- CaLaN (P4/nmm, #129): r²SCAN+rVV10 Ca 3d partial density of states at the Fermi level per eV per Ca atom 0.45, La 5d partial density of states at the Fermi level per eV per La atom 0.53, La 4f partial density of states at the Fermi level per eV per La atom 0.045, N 2p partial density of states at the Fermi level per eV per N atom 0.070
- Ba2Cu3AlGe4 (P-4m2, #115): r²SCAN Ba 5d partial density of states at the Fermi level per eV per Ba atom 0.37, Cu 3d partial density of states at the Fermi level per eV per Cu atom 0.17, Al 3p partial density of states at the Fermi level per eV per Al atom 0.087, Ge 4s partial density of states at the Fermi level per eV per Ge atom 0.034, Ge 4p partial density of states at the Fermi level per eV per Ge atom 0.52